Simulation summary

1. cobalt diantimonide (space group Pnnm, no. 58), (101) slab, terminated by Sb over Co: DFT-r2SCAN workfunction 4.65 eV